Computed values

Formula, System, Functional, Remark, Quadrupole coupling C_Q of ¹⁷O [MHz]
underdense amorphous InGaZnO4 of density 5.53 g/cm³, "O atom (bonded to 1 In and 2 Ga; 3.86 Å from the defect) at an O vacancy (charge +2; the missing O was bonded to 3 In and 1 Zn; nearest metals In at 2.2 Å, In at 2.4 Å, In at 2.8 Å, In at 3.3 Å and Zn at 3.5 Å)", LAK on r2SCAN geometries, such values missed their lab check; a learned potential made the glass; includes a lasting rearrangement of the glass, 5.93